{"formula": "monoclinic HfO2", "sg": "P21/c", "case": "Ca on Hf's site next to S on O's site, charge -1, spin 1/2, on the O site with 3 Hf at a mean 2.08 Å, about C1 symmetry, nucleus: O with 3 Hf at 2.08 to 2.15 Å, 2.57 Å from the atom with the most spin", "xc": "r2SCAN on HSE06 geometries", "remark": "this charge is never the stable one", "site spin magnetisation (Voronoi-cell integration) [electrons]": 0.033}